## YAl2 in P6/mmm, +1% biaxial strain in the (0001) plane
DFT (LDA) results
density of states within about 0.2 eV of the Fermi energy: 0.401 states/eV per atom
mean magnitude of the group velocity on the Fermi surface: 5.713 10⁵ m/s
average in-plane stress (σxx + σyy)/2 (tensile > 0): 1.606 GPa

## Sc2SnP in #63
DFT (r2SCAN) results
density of states within about 0.2 eV of the Fermi energy: 0.382 states/eV per atom